DFT results

r2SCAN meta-GGA run on TaRuP [Pnma] finished: net moment = 0.00 μB per atom
HSE06 hybrid DFT run on orthorhombic BiTaO₄ [Cmc2₁, orthorhombic] finished: net moment = 0.00 μB per atom
r2SCAN meta-GGA run on orthorhombic AgRhTiS₄ [Imma, orthorhombic] finished: net moment = 0.00 μB per atom
r2SCAN+U run on triclinic OsVF₆ [P1̄, triclinic] finished: net moment = 0.12 μB per atom
r2SCAN+rVV10 run on rhombohedral CaPb₂Br₆ [R3̄m, rhombohedral] finished: net moment = 0.00 μB per atom
DFT (PBE) run on Li2Mn3Si2O8 [P1] finished: net moment = 0.33 μB per atom
r2SCAN meta-GGA run on cubic Ba₂BiAcO₆ [F4̄3m, cubic] finished: net moment = 0.00 μB per atom
r2SCAN meta-GGA run on rhombohedral Ta₃VMo₂Os₂ [R3m, rhombohedral] finished: net moment = 0.00 μB per atom
r2SCAN meta-GGA run on tetragonal Li₂ScTl [P4/nmm, tetragonal] finished: net moment = 0.00 μB per atom
DFT (PBE) run on tetragonal Dy₂NiB₆ [P4/mbm, tetragonal] (remark: 4f moments left out) finished: net moment = 0.00 μB per atom
r2SCAN meta-GGA run on tetragonal Sc₂AlGe₂ [P4/mbm, tetragonal] finished: net moment = 0.00 μB per atom
r2SCAN meta-GGA run on hexagonal SrCa₂(O₂)₃ [P6₃/mmc, hexagonal] finished: net moment = 0.00 μB per atom